First-principles data

We ran strained cells' levels (r²SCAN, without spin-orbit coupling) on tetragonal ordered Mg0.4Cd0.6Te0.2S0.8 in I-4m2, #119 and found that its deformation potential constant for holes is 3.4 eV.
We ran ensemble Monte Carlo (on r²SCAN's valleys corrected by HSE06) on orthorhombic K2GeAs2 in Ibam, #72 (remark: with couplings borrowed from higher states) and found that its electron drift mobility in the field direction from Monte Carlo simulation is 11 cm² V⁻¹ s⁻¹, its mean electron energy ⟨E⟩ (F = 100 kV/cm) is 0.0415 eV, its mean electron velocity over the first 50 nm of travel (E = 100 kV/cm) is 0.10 10⁷ cm/s and its electron vd (100 kV/cm) is 0.10 10⁷ cm/s.